Calculations on Zr4RhN2 in Cmcm with r2SCAN yield an average Bader charge of Zr of 1.56 e, an average Bader charge of Rh of -2.32 e and an average Bader charge of N of -1.96 e.

With r2SCAN, we obtain for LaCuAlGe2 in I-4m2 an average Bader charge of La of 1.45 e, an average Bader charge of Cu of -0.20 e, an average Bader charge of Al of 1.64 e and an average Bader charge of Ge of -1.44 e.

With r2SCAN, we obtain for Ce2TaS6 in P2_1/c an average Bader charge of Ce of 1.97 e, an average Bader charge of Ta of 2.20 e and an average Bader charge of S of -1.02 e.

With r2SCAN, we obtain for AgHgRhF6 in P-31c an average Bader charge of Ag of 0.86 e, an average Bader charge of Hg of 1.31 e, an average Bader charge of Rh of 1.67 e and an average Bader charge of F of -0.64 e.

With r2SCAN, we obtain for Ba3InHf2O9 in P-3m1 an average Bader charge of Ba of 1.59 e, an average Bader charge of In of 1.98 e, an average Bader charge of Hf of 2.67 e and an average Bader charge of O of -1.34 e.

Calculations on C12H14N4O8P2 in P-1 with r²SCAN+rVV10 yield an average Bader charge of C of 0.36 e, an average Bader charge of H of 0.36 e, an average Bader charge of P of 3.88 e, an average Bader charge of O of -1.51 e and an average Bader charge of N of -1.30 e.

Calculations on ZrPtAl in P-62c with r2SCAN yield an average Bader charge of Zr of 1.72 e, an average Bader charge of Pt of -3.25 e and an average Bader charge of Al of 1.53 e.

With r2SCAN, we obtain for ErCo4B in P6/mmm an average Bader charge of Er of 1.58 e, an average Bader charge of Co of -0.27 e and an average Bader charge of B of -0.50 e.

Calculations on Mn3FeCr8O16 in Cm with r²SCAN+U yield an average Bader charge of Mn of 1.50 e, an average Bader charge of Fe of 1.44 e, an average Bader charge of Cr of 1.85 e and an average Bader charge of O of -1.30 e.

With r²SCAN+rVV10, we obtain for C18H12O6Si in P-1 an average Bader charge of H of 0.07 e, an average Bader charge of Si of 2.92 e, an average Bader charge of C of 0.18 e and an average Bader charge of O of -1.17 e.

With r²SCAN+U, we obtain for KPbPu2Cl8 in P2/m an average Bader charge of K of 0.86 e, an average Bader charge of Pb of 1.37 e, an average Bader charge of Pu of 1.86 e and an average Bader charge of Cl of -0.74 e.

With r2SCAN, we obtain for HfSnS2 in R-3m an average Bader charge of Hf of 2.07 e, an average Bader charge of Sn of 0.37 e and an average Bader charge of S of -1.22 e.

With r²SCAN+rVV10, we obtain for Au2Se3 (gold(III) selenide) in C2/c an average Bader charge of Au of 0.16 e and an average Bader charge of Se of -0.11 e.

With r²SCAN+rVV10, we obtain for MgAtBr in C2/m an average Bader charge of Mg of 1.68 e, an average Bader charge of At of -0.79 e and an average Bader charge of Br of -0.89 e.

With r2SCAN, we obtain for Mn2CuAu9 in P4/mmm an average Bader charge of Mn of 1.09 e, an average Bader charge of Cu of 0.40 e and an average Bader charge of Au of -0.29 e.

Calculations on SrLa4Al4TiO15 in Cmmm with r2SCAN yield an average Bader charge of Sr of 1.62 e, an average Bader charge of La of 2.16 e, an average Bader charge of Al of 2.59 e, an average Bader charge of Ti of 2.33 e and an average Bader charge of O of -1.53 e.